PBEsol ΔSCF on r²SCAN+rVV10 geometries predicts that a C atom (in C9H9O3Ru; bonded to O and Ru) of the adsorbed product of the step Ru(dmbd)(CO)3 → C9H9O3Ru* + H* (Ru(dmbd)(CO)3 dissociates at a C-H bond of one of the diene's methyls; dmbd = 2,3-dimethylbutadiene) on Ru(0001), with a quarter layer of O in hcp hollows (2×2) (coverage 0.99 per nm²) (remark: its lab check passed, but had no case like this; the product may have lower forms) has a C 1s core-electron binding energy (CEBE) from E<sub>F</sub> on a scale anchored to one measured line of 286.75 eV.

r²SCAN ΔSCF on r²SCAN+rVV10 geometries predicts that a C atom (bonded to 3 H and Si; C-Si 1.85 Å) of intact adsorbed SiMe2(NMe2)2 on bare AlN(10-10) (coverage 1.08 per nm²) (remark: its lab check passed, but had no case like this; at best metastable, as a reacted form is lower) has a C 1s core ionization energy (relative to the vacuum level of the surface with no adsorbate, calibrated using one experimental peak) of 289.98 eV.

HSE06 ΔSCF on r²SCAN+rVV10 geometries gives a C atom (in C3H6O; bonded to O and 2 C, and to O of the surface) of reacted acetone (inserted into a surface Si-O bond) on SiO<sub>2</sub> (amorphous, 4.1 surface OH per nm²) (areal coverage of 0.69 per square nanometer) (remark: its lab check passed, but had no case like this; one small patch, and a learned potential made the glass; the surface is metastable, as it has a lower form; other products may be lower) a C 1s core ionization energy (relative to the vacuum level of the surface with no adsorbate, calibrated using one experimental peak) of 294.52 eV.

PBEsol ΔSCF on r²SCAN+rVV10 geometries gives a C atom (bonded to 2 H, O and C) of intact adsorbed EtOH on clean NiSi(010) slab (Miller indices referred to the Pnma cell with b shortest) (areal coverage of 0.89 per square nanometer) (remark: its lab check passed, but had no case like this; the thin slab distorts; the surface is metastable, as it has a lower form) a C 1s core-electron binding energy (CEBE) from E<sub>F</sub> on a scale anchored to one measured line of 286.95 eV.

r²SCAN ΔSCF on r²SCAN+rVV10 geometries gives a C atom (in C14H17Ru; bonded to H and 2 C, and to Ir of the surface; one of 2 alike) of reacted Ru(EtCp)2 (split into C14H17Ru (on Ir) and H (on Ir)) on adsorbate-free Ir(111) (areal coverage of 0.98 per square nanometer) (remark: its lab check passed, but had no case like this; other products may be lower) a C 1s core-electron binding energy (CEBE) from E<sub>F</sub> on a scale anchored to one measured line of 284.10 eV.

r²SCAN ΔSCF on r²SCAN+rVV10 geometries gives a C atom (bonded to H and 2 C; one of 5 alike) of intact adsorbed benzaldehyde on TiN(111), with a full layer of O in the places of the next N, and H on one O in three (coverage 1.08 per nm²) (remark: its lab check passed, but had no case like this; an idealized termination; a bond of the surface opens) a C 1s core-electron binding energy (CEBE) from E<sub>F</sub> on a scale anchored to one measured line of 284.44 eV.

PBEsol ΔSCF on r²SCAN+rVV10 geometries gives a C atom (bonded to 2 H and C, and to 3 Mo of the surface) of intact adsorbed C2H4 on half-monolayer (2×1) phase of O in triply coordinated sites on Mo(110) (areal coverage of 0.89 per square nanometer) (remark: a bond of the surface opens) a C 1s core-electron binding energy (CEBE) from E<sub>F</sub> on a scale anchored to one measured line of 284.16 eV.

PBEsol ΔSCF on r²SCAN+rVV10 geometries gives a C atom (bonded to H and 2 C; one of 5 alike) of intact adsorbed benzaldehyde on hydroxylated m-HfO<sub>2</sub>(-111) with terminal and bridging OH coverages of 2.3 and 2.3 nm⁻² (areal coverage of 0.76 per square nanometer) (remark: its lab check passed, but had no case like this) a C 1s core ionization energy (relative to the vacuum level of the surface with no adsorbate, calibrated using one experimental peak) of 290.67 eV.

r²SCAN ΔSCF on r²SCAN+rVV10 geometries gives a C atom (bonded to H, C and N) of intact adsorbed pyridine on pristine (001) facet of C54-type TiSi<sub>2</sub> (areal coverage of 0.64 per square nanometer) (remark: its lab check passed, but had no case like this; the thin slab distorts; the surface is metastable, as it has a lower form) a C 1s core-electron binding energy (CEBE) from E<sub>F</sub> on a scale anchored to one measured line of 284.82 eV.

r²SCAN ΔSCF on r²SCAN+rVV10 geometries gives a C atom (bonded to 3 H and N; one of 3 alike) of intact adsorbed NMe3 on bare RuAl (110) substrate (areal coverage of 1.00 per square nanometer) (remark: its lab check passed, but had no case like this) a C 1s core-electron binding energy (CEBE) from E<sub>F</sub> on a scale anchored to one measured line of 285.75 eV.

HSE06 ΔSCF on r²SCAN+rVV10 geometries gives a C atom (bonded to 3 H and N; one of 8 alike) of intact adsorbed Ti(NMe2)4 on bare MgO (100) substrate (areal coverage of 0.71 per square nanometer) (remark: its lab check passed, but had no case like this) a C 1s core ionization energy (relative to the vacuum level of the surface with no adsorbate, calibrated using one experimental peak) of 290.13 eV.

HSE06 ΔSCF on r²SCAN+rVV10 geometries predicts that a C atom (bonded to O and Co; C-O 1.15 Å, C-Co 1.73 Å) of intact adsorbed CoCp(CO)2 on amorphous Al<sub>2</sub>O<sub>3</sub> bearing 7.2 fluorine atoms per square nanometer (areal coverage of 0.90 per square nanometer) (remark: its lab check passed, but had no case like this; one small patch, and a learned potential made the glass; the surface is metastable, as it has a lower form; a bond of the surface opens) has a C 1s core ionization energy (relative to the vacuum level of the surface with no adsorbate, calibrated using one experimental peak) of 293.91 eV.